formula	symmetry	theory	result
Sc2Ti2O7	C2/m	harmonic phonons in HSE06 (as a correction to r²SCAN's)	mean phonon frequency by HSE06 392 cm⁻¹; zero-point energy by HSE06 72.8 meV per atom; lowest phonon among the waves that double the cell (negative if imaginary) by HSE06 81 cm⁻¹; top of the phonon spectrum by HSE06 1000 cm⁻¹; mean force constant of Ti by HSE06 512 N/m; mean frequency of Ti's vibrations by HSE06 373 cm⁻¹
LiErS2	R-3m	harmonic phonons in HSE06 (as a correction to r²SCAN's)	mean phonon frequency by HSE06 190 cm⁻¹; zero-point energy by HSE06 35.4 meV per atom; lowest phonon among the waves that double the cell (negative if imaginary) by HSE06 36 cm⁻¹; top of the phonon spectrum by HSE06 364 cm⁻¹; root-mean-square displacement of Li along one axis at 0 K by HSE06 0.117 Å; mean force constant of Li by HSE06 16 N/m
As3NSn2Zn2	C2	harmonic phonons in HSE06 (as a correction to r²SCAN's)	mean phonon frequency by HSE06 200 cm⁻¹; zero-point energy by HSE06 37.2 meV per atom; lowest phonon among the waves that double the cell (negative if imaginary) by HSE06 53 cm⁻¹; top of the phonon spectrum by HSE06 554 cm⁻¹; mean force constant of Sn by HSE06 202 N/m; mean frequency of Sn's vibrations by HSE06 148 cm⁻¹
AlW3O8	P-1	harmonic phonons in HSE06 (with PBEsol+U's Born charges)	mean phonon frequency by HSE06 410 cm⁻¹; zero-point energy by HSE06 76.3 meV per atom; lowest phonon among the waves that double the cell (negative if imaginary) by HSE06 51 cm⁻¹; top of the phonon spectrum by HSE06 859 cm⁻¹; root-mean-square displacement of O along one axis at 0 K by HSE06 0.0505 Å; mean force constant of O by HSE06 257 N/m
In2AsP	P-4m2	harmonic phonons in HSE06 (as a correction to r²SCAN's)	mean phonon frequency by HSE06 177 cm⁻¹; zero-point energy by HSE06 32.9 meV per atom; lowest frequency by HSE06 among the waves that double the primitive cell (negative if imaginary) 48.5 cm⁻¹; top of the phonon spectrum by HSE06 328 cm⁻¹
alpha-Al2O3	R-3c	harmonic phonons in HSE06 (as a correction to r²SCAN's)	mean phonon frequency by HSE06 502 cm⁻¹; zero-point energy by HSE06 93.4 meV per atom; lowest phonon among the waves that double the cell (negative if imaginary) by HSE06 222 cm⁻¹; top of the phonon spectrum by HSE06 906 cm⁻¹; root-mean-square displacement of O along one axis at 0 K by HSE06 0.0469 Å; mean force constant of O by HSE06 306 N/m
Ba6O8Zr	Fm-3m	harmonic phonons in HSE06 (as a correction to r²SCAN's)	mean phonon frequency by HSE06 211 cm⁻¹; zero-point energy by HSE06 39.2 meV per atom; lowest frequency by HSE06 among the waves that double the primitive cell (negative if imaginary) 32.3 cm⁻¹; top of the phonon spectrum by HSE06 554 cm⁻¹
Cu3Mg2SbO6	R-3c	harmonic phonons in HSE06 (as a correction to r²SCAN's)	mean phonon frequency by HSE06 359 cm⁻¹; zero-point energy by HSE06 66.8 meV per atom; lowest phonon among the waves that double the cell (negative if imaginary) by HSE06 31 cm⁻¹; top of the phonon spectrum by HSE06 785 cm⁻¹; root-mean-square displacement of O along one axis at 0 K by HSE06 0.0515 Å; mean force constant of O by HSE06 250 N/m
beta-Al2TiO5	Cmcm	harmonic phonons in HSE06 (as a correction to r²SCAN's)	mean phonon frequency by HSE06 459.3 cm⁻¹; zero-point energy by HSE06 85.4 meV per atom; lowest phonon among the waves that double the cell (negative if imaginary) by HSE06 87 cm⁻¹; highest phonon by HSE06 964 cm⁻¹
Cd2SeS	P-4m2	harmonic phonons in HSE06 (as a correction to r²SCAN's)	mean phonon frequency by HSE06 147 cm⁻¹; zero-point energy by HSE06 27.3 meV per atom; lowest frequency by HSE06 among the waves that double the primitive cell (negative if imaginary) 38.9 cm⁻¹; top of the phonon spectrum by HSE06 284 cm⁻¹
inverse spinel Ga2MgO4	Imma	harmonic phonons in HSE06 (as a correction to r²SCAN's)	mean phonon frequency by HSE06 402 cm⁻¹; zero-point energy by HSE06 74.8 meV per atom; lowest phonon among the waves that double the cell (negative if imaginary) by HSE06 113 cm⁻¹; highest phonon by HSE06 753 cm⁻¹
alpha-CoO6V2	-	harmonic phonons in HSE06 (with PBEsol+U's Born charges)	mean phonon frequency by HSE06 406 cm⁻¹; zero-point energy by HSE06 75.4 meV per atom; lowest phonon among the waves that double the cell (negative if imaginary) by HSE06 36 cm⁻¹; top of the phonon spectrum by HSE06 1073 cm⁻¹; mean force constant of O by HSE06 268 N/m; mean frequency of O's phonons by HSE06 444 cm⁻¹